Calculated properties

[r2SCAN meta-GGA] substitutional B at the SiO₂/Si(110) interface, Si site, graded interface model, 1.59×10¹⁴ atoms/cm² (remark: a nearly equal site gives another shift; an idealized interface; this method failed its lab check): segregation energy relative to bulk silicon = -0.11 eV